First-principles data

HfTiSi4 in Amm2, -1.2% uniaxial strain along [100] | PBEsol | mean density of states in a window of roughly ±0.2 eV centred on EF: 0.233 states/eV per atom | E(ε) − E(0): 1.829 meV atom⁻¹ | tension-positive uniaxial stress: -3.027 GPa
ordered AlTe0.5S0.5 in Fmmm, No. 69, at a pressure of 3 GPa | PBEsol | mean density of states in a window of roughly ±0.2 eV centred on EF: 0.143 states/eV per atom